Relaxed structures from a DFT study of these cases:
- C on O's site with added H near the interface of amorphous HfO2 on amorphous InGaZnO4
- C on O's site near the interface of amorphous HfO2 on amorphous InGaZnO4

They can include metastable forms and reference structures, such as a clean host or a free molecule. Learned potentials proposed many of the starting structures, and made any amorphous part.

A periodic cell (CGa20HHf40In20O159Zn20, charge +7), relaxed in r2SCAN:
261
Lattice="11 0 0 0 11 0 0 0 26.3517" pbc="T T T"
O 7.847 1.008 0.059
O 6.016 8.41 0.087
In 1.67 9.328 0.25
O 4.37 5.68 0.439
O 5.139 0.11 0.47
Ga 0.828 4.362 0.722
O 3.391 8.274 0.665
O 10.291 5.577 0.805
In 9.455 2.167 0.901
Zn 5.175 2.035 1.017
O 0.177 7.942 1.175
O 7.599 9.764 1.54
Zn 6.961 7.551 1.57
O 7.129 5.468 1.732
In 4.783 9.609 1.812
In 1.855 1.06 1.913
In 9.665 9.551 1.898
O 0.72 10.29 1.89
O 0.791 2.897 2.023
O 1.782 5.426 1.981
Zn 7.212 0.586 2.069
In 3.6 6.607 2.134
O 3.628 2.189 2.233
Ga 8.972 5.533 2.174
O 6.59 2.436 2.36
O 8.719 7.461 2.399
O 9.194 3.693 2.619
Ga 0.658 6.831 2.581
O 9.202 0.881 2.668
O 5.291 7.785 2.731
O 3.179 10.497 2.842
Zn 2.83 3.803 2.858
Zn 6.105 4.218 2.873
O 2.029 7.813 3.293
O 5.806 10.897 3.447
O 4.433 4.917 3.475
Ga 1.627 9.649 3.587
Zn 4.201 1.004 3.735
O 10.407 5.957 3.657
Zn 8.104 2.497 3.808
In 0.035 3.872 3.771
O 10.346 9.293 3.98
O 1.198 0.674 4.097
In 10.173 0.407 4.564
O 1.912 4.042 4.606
In 5.836 7.328 4.633
In 9.104 7.612 4.57
O 7.493 6.08 4.8
Ga 6.807 10.46 4.886
O 6.76 3.308 5.037
O 7.299 8.745 5.05
O 10.119 2.704 5.203
O 8.17 0.72 5.268
O 3.94 6.791 5.28
O 2.204 9.566 5.439
O 3.737 1.833 5.468
In 3.624 4.731 5.485
Zn 5.499 2.178 6.032
Ga 7.2 4.772 6.037
In 2.013 0.675 6.059
Ga 3.07 8.124 6.141
O 5.96 0.173 6.41
O 9.913 7.556 6.531
O 10.99 10.761 6.478
Zn 0.371 8.845 6.695
Ga 10.628 3.186 6.883
O 5.582 5.147 6.929
O 4.739 8.64 6.879
Ga 7.803 1.044 7.082
O 8.419 4.898 7.415
O 1.841 7.655 7.405
O 1.006 2.015 7.528
O 3.126 4.563 7.547
O 0.07 4.84 7.596
Zn 5.627 7.09 7.582
Ga 4.79 10.326 7.551
O 6.567 2.31 7.734
Ga 9.733 6.186 7.691
O 9.303 2.215 7.834
Zn 1.7 5.859 8.011
O 3.073 10.932 7.956
O 8.489 10.697 8.132
In 10.462 0.428 8.379
Zn 2.394 2.963 8.356
Ga 4.784 4.579 8.621
O 7.244 7.331 8.626
In 7.925 3.488 8.937
O 0.526 9.614 8.913
O 5.754 10.498 9.126
O 4.63 6.431 9.184
In 7.571 9.243 9.184
O 4.17 2.84 9.262
Ga 2.26 9.99 9.334
Zn 5.703 1.5 9.415
O 10.148 6.846 9.472
O 6.294 4.486 9.881
O 2.104 5.995 9.973
O 3.621 9.011 10.076
Zn 10.733 2.8 10.228
Ga 10.792 8.483 10.193
O 1.553 3.228 10.263
O 10.328 1 10.43
O 7.381 1.887 10.381
In 6.413 6.55 10.449
Ga 3.375 7.205 10.359
O 9.309 4.005 10.452
O 9.177 9.34 10.708
O 2.072 0.279 10.812
Ga 9.682 5.729 10.912
Ga 5.038 10.057 10.914
In 3.329 2.227 11.12
O 6.466 8.828 11.083
O 4.901 0.889 11.268
Ga 1.663 4.816 11.264
O 1.23 8.281 11.298
In 8.602 0.5 11.419
O 8.161 6.456 11.62
Zn 6.774 3.121 11.741
O 4.546 6.783 11.852
C 1.566 0.339 12.018
O 0.109 5.412 12.036
O 3.1 4.074 12.242
H 3.369 9.134 12.279
In 8.262 8.447 12.476
O 0.764 10.561 12.546
O 2.012 1.392 12.677
O 4.161 9.531 12.673
Ga 4.41 5.203 12.819
O 8.046 1.99 12.947
O 6.054 4.396 12.926
Ga 0.959 8.536 13.112
O 8.073 10.47 13.217
Zn 5.281 7.979 13.424
In 9.675 3.025 13.473
O 1.784 6.808 13.576
O 10.174 8.268 13.579
Zn 7.409 5.742 13.735
O 0.609 3.574 13.936
O 9.213 4.96 13.911
O 7.029 7.609 13.874
Hf 0.23 5.628 14.216
O 4.281 5.7 14.595
Zn 9.667 9.831 14.621
Zn 3.706 10.024 14.563
Hf 2.059 2.195 14.713
Hf 7.222 0.835 14.752
O 1.924 8.979 14.752
O 5.92 2.287 15.135
O 3.271 0.693 15.256
Hf 2.898 7.125 15.311
O 4.571 8.376 15.285
O 0.15 10.849 15.353
O 8.987 2.592 15.473
Hf 5.256 4.075 15.585
O 7.025 5.072 15.607
O 3.2 3.381 15.728
O 5.81 10.662 15.681
O 1.59 5.616 15.838
O 10.145 6.118 15.895
O 8.587 10.973 15.87
Hf 8.895 4.555 16.192
O 0.895 2.12 16.252
Hf 10.07 1.201 16.63
Hf 1.046 9.696 16.759
O 7.555 7.623 16.927
Hf 6.044 8.893 16.88
Hf 4.344 0.649 17.083
O 2.257 7.87 17.132
O 10.63 8.263 17.204
O 10.788 4.192 17.425
O 5.311 4.322 17.507
Hf 0.506 6.409 17.493
Hf 1.805 3.426 17.626
O 2.443 10.721 17.811
O 5.062 7.419 17.89
O 10.631 10.728 17.917
O 8.184 4.605 17.987
O 5.871 1.431 18.063
O 3.412 2.211 18.213
O 4.821 9.991 18.224
O 9.257 1.884 18.339
Hf 6.619 5.99 18.251
Hf 8.852 8.511 18.324
O 7.402 9.896 18.342
O 2.003 5.231 18.574
O 0.961 2.291 19.003
Hf 3.458 8.427 19.03
O 10.469 6.074 19.247
Hf 5.191 3.155 19.259
Hf 9.886 3.684 19.28
O 7.979 7.064 19.39
O 1.531 7.814 19.617
Hf 9.806 0.403 19.729
Hf 6.31 0.235 19.801
Hf 2.474 0.89 19.786
O 5.755 5.227 19.825
O 9.907 9.141 19.925
O 4.489 1.226 20.338
O 6.785 2.402 20.261
Hf 1.321 5.828 20.445
O 2.948 9.916 20.405
O 8.582 4.597 20.471
O 0.603 0.142 20.625
O 4.179 7.535 20.603
O 8.109 0.039 20.746
O 9.716 2.156 20.822
O 4.069 3.767 20.814
O 0.298 4.163 20.824
Hf 9.192 6.447 21.017
Hf 0.68 9.104 21.107
O 5.955 9.884 21.384
O 2.244 2.01 21.471
Hf 4.625 5.661 21.652
O 0.085 7.033 21.721
Hf 7.54 3.501 21.831
O 7.989 7.761 21.916
Hf 0.369 2.34 21.973
O 2.492 5.934 22.02
O 6.484 5.166 22.314
Hf 4.141 9.197 22.259
Hf 4.103 2.313 22.387
Hf 7.904 9.719 22.382
O 2.072 8.676 22.535
O 10.086 9.567 22.533
O 3.988 0.181 22.817
O 8.893 5.47 22.843
O 6.127 2.399 22.91
O 5.043 7.369 23.051
O 4.112 4.273 23.23
O 8.684 2.853 23.37
O 0.551 0.85 23.466
Hf 1.51 6.973 23.518
O 0.401 3.448 23.602
Hf 7.212 6.692 23.585
O 8.475 0.05 23.98
O 7.19 8.746 24.076
O 3.248 2.09 24.324
Hf 10.356 10.434 24.396
Hf 9.648 4.404 24.463
O 3.921 9.232 24.471
O 6.078 0.29 24.574
O 0.05 6.029 24.576
Hf 7.23 2.001 24.654
O 2.917 6.329 24.728
Hf 4.088 0.205 24.877
O 5.857 5.84 24.894
O 0.6 8.619 24.88
Hf 1.177 2.034 25.053
Hf 3.954 4.333 25.205
O 8.479 6.341 25.218
Hf 4.556 7.42 25.316
O 5.537 3.063 25.744
O 8.193 3.597 25.727
Hf 7.247 10.004 25.773
O 10.763 0.761 25.947
Hf 10.136 7.28 25.871
O 9.27 9.227 25.901
O 10.715 3.288 25.97
O 2.222 3.684 26.034
O 2.349 0.373 26.127
Zn 6.769 4.823 26.294

A periodic cell (CGa20HHf40In20O159Zn20, charge +7), relaxed in r2SCAN:
261
Lattice="11 0 0 0 11 0 0 0 26.3517" pbc="T T T"
O 7.851 1.048 0.059
O 6.008 8.457 0.067
In 1.642 9.405 0.268
O 4.377 5.695 0.423
O 5.159 0.155 0.457
O 3.38 8.356 0.625
Ga 0.812 4.406 0.725
O 10.282 5.607 0.791
In 9.455 2.183 0.9
Zn 5.18 2.069 0.986
O 0.164 7.976 1.215
Zn 6.945 7.545 1.504
O 7.592 9.797 1.545
O 7.12 5.478 1.689
In 4.838 9.656 1.803
In 1.867 1.133 1.911
In 9.653 9.529 1.932
O 0.727 10.33 1.945
O 0.806 2.957 2.043
O 1.776 5.503 1.974
In 3.553 6.699 2.019
Zn 7.217 0.598 2.13
O 3.65 2.307 2.242
Ga 8.967 5.55 2.162
O 6.577 2.448 2.341
O 8.666 7.451 2.4
O 9.211 3.726 2.597
O 9.177 0.952 2.724
Ga 0.66 6.899 2.652
O 5.253 7.8 2.67
Zn 2.85 3.923 2.841
Zn 6.087 4.213 2.786
O 3.233 10.62 2.752
O 2.068 7.874 3.325
O 5.822 10.908 3.509
O 4.555 5.071 3.565
Ga 1.789 9.739 3.589
Zn 4.263 1.098 3.721
O 10.406 5.987 3.672
Zn 8.152 2.513 3.779
In 0.033 3.897 3.803
O 10.193 9.258 4.012
O 1.201 0.657 4.129
In 5.798 6.978 4.434
In 10.159 0.353 4.589
O 1.939 4.164 4.559
In 8.987 7.572 4.594
O 7.53 5.875 4.756
Ga 6.732 10.297 4.963
O 6.857 3.1 5.094
O 7.089 8.538 5.063
O 10.101 2.664 5.181
O 8.179 0.449 5.378
O 2.539 9.695 5.359
O 3.744 1.948 5.458
In 3.665 4.631 5.546
O 4.125 6.744 5.641
Ga 7.208 4.611 6.046
In 2.055 0.672 6.076
Zn 5.515 2.082 6.085
Ga 3.11 8.179 6.177
O 5.919 0.053 6.511
O 0.038 10.649 6.477
O 9.71 7.54 6.595
Zn 0.229 8.746 6.687
Ga 10.541 3.141 6.892
O 5.554 4.888 6.906
Ga 7.775 0.934 7.123
O 1.678 7.556 7.106
O 4.551 8.637 7.286
O 8.416 4.741 7.423
O 0.949 1.971 7.501
O 0.018 4.812 7.518
Zn 5.488 6.968 7.479
O 3.076 4.478 7.581
Ga 9.641 6.111 7.701
Ga 4.747 10.347 7.74
O 9.274 2.103 7.837
O 6.557 2.206 7.776
Zn 1.66 5.819 7.87
O 3.034 0.036 8.025
O 8.438 10.654 8.289
In 10.472 0.347 8.36
Zn 2.341 2.877 8.37
O 7.2 7.129 8.465
Ga 4.746 4.478 8.622
O 0.568 9.557 8.944
In 7.908 3.391 8.994
In 7.678 8.983 9.078
O 4.585 6.313 9.203
O 4.112 2.743 9.3
Ga 2.264 10.048 9.392
O 5.61 10.605 9.404
Zn 5.672 1.544 9.47
O 10.077 6.784 9.468
O 6.241 4.372 9.848
O 1.983 6.065 9.823
O 3.552 8.933 10.056
Ga 10.82 8.387 10.186
Zn 10.727 2.704 10.273
O 1.504 3.276 10.252
O 10.364 0.901 10.418
O 7.334 1.864 10.429
O 9.345 3.948 10.432
In 6.408 6.399 10.378
Ga 3.324 7.146 10.358
O 9.196 9.236 10.661
O 2.261 0.344 10.836
Ga 9.654 5.666 10.931
O 6.525 8.525 10.866
Ga 5.056 9.642 10.917
In 3.253 2.449 11.204
Ga 1.59 4.93 11.157
In 8.565 0.426 11.299
O 1.22 8.146 11.305
O 8.128 6.363 11.621
O 5.012 1.614 11.895
O 4.487 6.896 11.881
C 1.706 0.337 12.03
Zn 6.628 2.911 11.971
O 3.048 4.318 12.148
O 0.093 5.424 12.056
H 4.877 0.775 12.384
In 8.277 8.388 12.433
O 0.935 10.503 12.493
O 2.063 1.397 12.722
O 4.668 9.939 12.681
Ga 4.4 5.321 12.846
O 8.145 1.882 12.948
O 6.015 4.443 12.936
O 7.682 10.398 12.914
Ga 1.011 8.485 13.09
Zn 5.355 8.175 13.392
In 9.661 3.031 13.499
O 10.18 8.434 13.496
O 1.788 6.768 13.632
Zn 7.415 5.726 13.69
O 0.652 3.467 13.929
O 9.271 4.996 13.906
O 7.051 7.598 13.859
Hf 0.338 5.495 14.241
Zn 3.665 9.982 14.37
Hf 7.061 0.619 14.527
Zn 9.835 9.883 14.608
O 4.271 5.648 14.654
O 1.932 8.966 14.728
Hf 1.996 2.037 14.807
O 5.996 2.242 14.928
O 3.241 0.546 15.316
Hf 2.94 7.111 15.335
O 4.579 8.373 15.251
O 0.281 10.989 15.312
O 9.164 2.789 15.542
Hf 5.289 4.002 15.514
O 8.645 0.074 15.559
O 7.032 5.05 15.573
O 3.235 3.24 15.689
O 5.799 10.622 15.749
O 10.262 6.173 15.847
O 1.688 5.545 15.914
Hf 8.921 4.682 16.18
O 0.87 2.169 16.377
Hf 10.034 1.254 16.582
Hf 1.079 9.742 16.747
O 7.566 7.582 16.918
Hf 6.047 8.855 16.884
Hf 4.329 0.601 17.107
O 2.27 7.905 17.129
O 10.652 8.312 17.169
O 5.332 4.279 17.456
O 10.834 4.306 17.478
Hf 0.55 6.453 17.5
Hf 1.84 3.498 17.638
O 5.043 7.404 17.876
O 2.448 10.704 17.876
O 10.616 10.759 17.853
O 5.861 1.429 18.05
O 8.207 4.631 17.989
O 3.406 2.209 18.217
Hf 6.614 5.969 18.227
O 9.271 1.913 18.314
Hf 8.873 8.486 18.32
O 7.446 9.892 18.282
O 4.852 9.977 18.267
O 2.039 5.296 18.624
Hf 3.457 8.455 19.041
O 0.989 2.391 19.053
Hf 5.185 3.158 19.235
O 10.467 6.189 19.245
Hf 9.892 3.708 19.26
O 7.948 7.075 19.395
O 1.534 7.865 19.627
Hf 9.809 0.418 19.692
Hf 6.308 0.25 19.783
Hf 2.47 0.942 19.8
O 5.744 5.219 19.799
O 9.916 9.175 19.904
O 6.787 2.417 20.242
O 4.493 1.25 20.341
O 2.96 9.949 20.432
O 8.595 4.626 20.468
Hf 1.308 5.878 20.46
O 0.603 0.172 20.595
O 4.188 7.559 20.602
O 8.111 0.053 20.711
O 9.72 2.17 20.794
O 4.067 3.786 20.803
O 0.262 4.231 20.844
Hf 9.189 6.48 21.007
Hf 0.685 9.144 21.107
O 5.958 9.922 21.384
O 2.236 2.039 21.498
Hf 4.625 5.684 21.632
O 0.08 7.088 21.736
Hf 7.531 3.533 21.803
O 7.995 7.809 21.907
Hf 0.355 2.39 21.962
O 2.492 5.976 22.026
Hf 4.138 9.249 22.248
O 6.489 5.213 22.288
Hf 4.106 2.352 22.381
Hf 7.906 9.76 22.374
O 2.066 8.722 22.549
O 10.084 9.617 22.53
O 3.991 0.234 22.818
O 8.896 5.523 22.848
O 6.132 2.438 22.904
O 5.039 7.415 23.048
O 4.116 4.314 23.216
O 8.7 2.89 23.33
O 0.535 0.898 23.467
Hf 1.506 7.018 23.518
O 0.403 3.493 23.601
Hf 7.221 6.737 23.573
O 8.479 0.102 23.982
O 7.2 8.792 24.071
O 3.252 2.144 24.33
Hf 9.658 4.441 24.444
Hf 10.357 10.471 24.395
O 3.931 9.286 24.451
O 6.084 0.329 24.561
Hf 7.256 2.027 24.627
O 0.052 6.07 24.581
O 2.917 6.371 24.73
Hf 4.096 0.253 24.873
O 5.859 5.888 24.872
O 0.598 8.663 24.898
Hf 1.177 2.075 25.049
Hf 3.945 4.362 25.189
O 8.477 6.4 25.219
Hf 4.559 7.471 25.263
O 5.539 3.106 25.724
O 8.196 3.631 25.687
Hf 7.255 10.052 25.772
Hf 10.137 7.314 25.881
O 9.27 9.267 25.913
O 10.78 0.783 25.959
O 10.711 3.312 25.974
O 2.21 3.734 26.036
O 2.357 0.435 26.136
Zn 6.766 4.844 26.247

A periodic cell (CGa20HHf40In20O159Zn20, charge +5), relaxed in r2SCAN:
261
Lattice="11 0 0 0 11 0 0 0 26.3517" pbc="T T T"
O 7.899 1.13 0.075
O 6.097 8.456 0.17
In 1.855 9.362 0.297
O 5.283 0.113 0.428
O 4.548 5.705 0.424
Ga 0.964 4.513 0.747
O 10.435 5.684 0.818
O 3.504 8.234 0.816
In 9.5 2.301 0.873
Zn 5.331 2.059 1.001
O 0.353 8.025 1.223
Zn 7.036 7.564 1.631
O 7.698 9.867 1.562
In 1.938 1.184 1.72
O 7.248 5.503 1.74
In 4.952 9.61 1.833
In 9.764 9.628 1.891
O 0.794 10.411 1.882
Zn 7.361 0.656 2.149
O 3.726 2.239 2.138
O 0.99 3.07 2.059
O 1.934 5.627 2.055
Ga 9.096 5.622 2.164
In 3.909 6.484 2.237
O 8.838 7.53 2.313
O 6.707 2.463 2.385
O 9.328 3.791 2.587
O 3.283 10.646 2.614
O 9.309 1.035 2.722
Ga 0.785 6.972 2.684
Zn 2.876 3.774 2.913
Zn 6.328 4.24 2.949
O 5.468 7.808 2.887
O 4.569 4.729 3.418
O 5.893 10.915 3.419
Ga 1.822 9.966 3.552
Zn 4.321 1.095 3.667
O 10.486 6.065 3.693
O 1.738 8.121 3.744
In 0.111 3.971 3.808
Zn 8.287 2.578 3.851
O 10.093 9.408 4.016
O 1.222 0.734 4.126
In 9.057 7.69 4.521
In 10.218 0.42 4.654
O 1.964 4.101 4.664
O 7.692 6.122 4.774
O 3.741 6.699 4.765
In 5.8 7.296 4.921
Ga 6.832 10.448 4.902
O 6.932 3.385 5.076
O 10.092 2.76 5.168
O 2.868 9.89 5.222
O 8.217 0.676 5.347
O 7.313 8.749 5.253
O 3.848 2.065 5.369
In 3.802 4.644 5.464
Ga 2.767 8.064 5.478
In 2.159 0.708 6.029
Zn 5.639 2.175 6.018
Ga 7.311 4.882 6.084
O 5.803 0.163 6.256
O 5.607 5.566 6.436
O 4.641 8.365 6.621
O 0.086 10.687 6.614
Ga 10.65 3.21 6.853
O 1.669 7.575 6.87
Ga 8.011 1.076 7.136
Zn 0.262 8.841 7.11
O 9.566 7.725 7.198
Ga 4.662 10.102 7.203
O 1.027 2.01 7.291
O 0.078 4.903 7.432
O 3.295 4.488 7.596
O 6.719 2.273 7.691
O 8.3 4.986 7.674
Zn 1.833 5.859 7.691
Zn 5.123 6.918 7.776
O 3.034 10.777 7.82
O 9.4 2.264 7.891
Ga 9.784 6.068 8.055
Zn 2.419 2.866 8.176
O 8.623 10.767 8.272
In 8.295 8.77 8.535
In 10.656 0.578 8.553
O 5.681 10.403 8.805
O 6.548 7.762 8.981
O 4.172 2.413 9.099
In 7.992 3.404 9.125
Zn 5.764 1.289 9.179
O 0.499 9.497 9.192
Ga 4.456 4.306 9.289
Ga 2.354 9.9 9.308
O 4.433 6.19 9.403
O 1.785 5.969 9.636
O 9.92 6.684 9.832
O 3.62 8.641 9.789
O 1.379 2.836 9.921
O 6.239 4.337 9.913
Ga 5.42 9.085 9.975
O 7.23 1.744 10.386
O 10.235 1.068 10.617
Ga 1.551 4.494 10.646
In 6.208 6.318 10.622
Ga 2.975 7.045 10.585
O 8.879 9.138 10.573
O 2.343 0.082 10.686
Ga 10.729 8.42 10.732
In 3.087 1.963 10.864
O 8.963 3.967 10.965
O 3.444 4.094 11.048
In 8.409 0.225 11.236
O 5.086 0.35 11.429
O 1.503 7.936 11.415
Ga 9.642 5.686 11.471
O 6.057 8.434 11.534
Zn 0.7 0.162 11.579
Zn 7.054 3.061 11.89
O 0.356 4.768 11.988
O 7.793 6.229 11.967
O 4.172 6.432 11.999
In 10.214 2.759 12.294
O 10.87 9.641 12.387
O 10.09 7.263 12.509
C 4.715 0.567 12.584
In 8.132 8.327 12.603
O 3.788 1.434 12.841
Ga 3.991 4.676 12.835
O 8.359 1.851 12.89
O 5.793 3.996 12.982
Zn 5.002 7.845 13.048
O 0.759 1.421 13.13
O 7.909 10.331 13.062
Ga 0.798 7.937 13.177
H 5.148 0.041 13.44
O 2.471 3.69 13.519
Zn 6.915 5.642 13.642
O 9.952 4.132 13.915
O 1.841 6.578 13.956
O 6.71 7.6 14.116
Zn 10.935 10.665 14.086
Hf 0.852 4.809 14.285
Hf 7.939 0.803 14.634
Hf 2.333 1.828 14.619
O 4.432 5.305 14.622
O 4.157 8.312 14.694
O 1.092 9.066 14.706
Zn 2.872 9.699 14.78
O 3.667 0.302 15.191
O 6.188 1.829 15.264
O 7.259 4.792 15.287
O 9.578 10.98 15.379
Hf 5.457 3.701 15.508
O 0.894 2.905 15.582
O 10.528 5.87 15.633
O 6.658 10.348 15.607
O 8.965 2.371 15.722
Hf 3.327 6.65 15.678
O 1.13 0.374 15.771
O 3.574 2.836 15.948
Hf 9.12 4.367 15.879
Hf 6.038 8.412 15.959
O 1.983 5.209 16.099
Hf 5.203 0.399 16.557
Hf 10.54 1.467 16.71
O 5.032 6.797 16.863
Hf 0.886 9.598 16.907
O 7.554 7.734 16.96
O 2.18 7.806 17.031
O 10.511 8.096 17.279
O 4.84 9.508 17.342
Hf 2.032 3.497 17.432
O 5.692 4.095 17.398
Hf 0.497 6.287 17.388
O 10.905 4.15 17.484
O 8.403 4.778 17.754
O 10.418 10.627 17.863
Hf 6.78 5.946 18.065
O 2.274 10.323 18.135
O 5.751 1.228 18.233
O 1.059 1.876 18.23
O 9.373 1.986 18.333
Hf 8.818 8.72 18.314
O 3.396 2.56 18.592
O 2.083 5.276 18.583
O 7.879 10.441 18.82
Hf 3.385 8.664 18.935
Hf 9.867 3.828 19.239
O 10.564 6.081 19.248
Hf 5.222 3.234 19.263
O 7.957 7.175 19.311
Hf 2.56 0.943 19.62
O 5.745 5.349 19.624
Hf 9.653 0.494 19.673
O 1.61 7.96 19.693
Hf 6.478 0.493 20.1
O 9.869 8.86 20.05
O 6.941 2.566 20.227
O 3.385 10.108 20.342
O 8.573 4.79 20.388
Hf 1.38 5.881 20.387
O 4.314 7.669 20.422
O 0.564 0.144 20.49
O 4.642 1.421 20.499
O 0.479 4.097 20.652
O 9.777 2.294 20.757
O 4.185 3.931 20.852
Hf 9.224 6.667 20.899
Hf 0.587 9.157 21.15
O 8.252 0.324 21.162
O 2.263 2.025 21.337
Hf 4.699 5.841 21.535
O 6.097 10.003 21.509
O 0.143 7.049 21.75
Hf 7.648 3.676 21.841
Hf 0.411 2.372 21.918
O 2.589 6.064 21.963
O 8.033 7.874 21.954
O 6.531 5.32 22.226
Hf 4.229 9.302 22.191
Hf 4.145 2.444 22.341
O 2.141 8.797 22.464
Hf 7.977 9.817 22.524
O 10.156 9.594 22.65
O 4.034 0.256 22.834
O 8.935 5.504 22.777
O 6.201 2.539 22.878
O 5.083 7.489 23.006
O 4.172 4.399 23.216
O 8.771 2.937 23.368
O 0.612 0.928 23.464
O 0.476 3.532 23.538
Hf 1.629 7.074 23.473
Hf 7.309 6.764 23.567
O 8.592 0.104 24.12
O 7.247 8.791 24.182
O 3.31 2.207 24.317
Hf 9.732 4.529 24.44
O 6.18 0.369 24.52
Hf 10.485 10.518 24.482
Hf 7.31 2.091 24.628
O 0.171 6.132 24.559
O 3.97 9.305 24.558
O 3.011 6.425 24.743
Hf 4.177 0.287 24.852
O 5.958 5.926 24.856
O 0.731 8.717 24.929
Hf 1.242 2.189 24.997
Hf 4.047 4.395 25.164
O 8.636 6.422 25.173
Hf 4.653 7.492 25.33
O 5.632 3.113 25.717
O 8.273 3.708 25.711
Hf 7.308 10.111 25.827
Hf 10.277 7.367 25.897
O 10.858 0.925 25.981
O 10.819 3.438 25.971
O 2.308 3.802 26.031
O 9.391 9.305 25.974
O 2.417 0.429 26.064
Zn 6.796 4.887 26.309
